{"compound": "Hg1 In1 P1 Te1", "space_group": "R3m, #160", "method": "RPA@r2SCAN", "energy of formation [eV per atom]": -0.17}
{"compound": "Cr1 P1 Se3", "space_group": "C2/m, #12", "method": "r2SCAN", "remark": "doubtful: it includes the strain energy of another functional's geometry", "energy of formation [eV per atom]": -0.39}
{"compound": "Cd6 S5 Se1", "space_group": "P31m, #157", "method": "vdW-DF-cx", "remark": "doubtful: it includes the strain energy of another functional's geometry", "energy of formation [eV per atom]": -0.72}
{"compound": "C8H18N2Te4", "space_group": "C2/m, #12", "method": "PBEsol", "remark": "doubtful: it includes the strain energy of another functional's geometry", "energy of formation [eV per atom]": -0.01}
{"compound": "Al2 As1 In2 P1 Sb2", "space_group": "Amm2, #38", "method": "MACE-MPA-0 (machine-learned potential)", "energy of formation [eV per atom]": -0.22}
{"compound": "Hg2 Pb4 S5 Se1", "space_group": "P3m1, #156", "method": "LDA", "remark": "doubtful: it includes the strain energy of another functional's geometry", "energy of formation [eV per atom]": -0.28}
{"compound": "Ag2 Au1 In4", "space_group": "C2/m, #12", "method": "MS-PBEl", "energy of formation [eV per atom]": -0.10}
{"compound": "Co1 Fe4 Ni3", "space_group": "P4mm, #99", "method": "PBEsol", "remark": "doubtful", "energy of formation [eV per atom]": 0.02}
{"compound": "Ga1 Mo1 Nb4", "space_group": "P4/mcc, #124", "method": "PBEsol", "energy of formation [eV per atom]": 0.09}
{"compound": "C1 Ca1 Rh1", "space_group": "P4_2/mmc, #131", "method": "r2SCAN", "energy of formation [eV per atom]": -0.12}
{"compound": "C3 Nb4 Ta1 Ti1", "space_group": "Cm, #8", "method": "mBEEF", "remark": "doubtful: it includes the strain energy of another functional's geometry", "energy of formation [eV per atom]": -0.58}
{"compound": "Mo3 Zn1", "space_group": "Pm-3n, #223", "method": "r2SCAN", "energy of formation [eV per atom]": 0.03}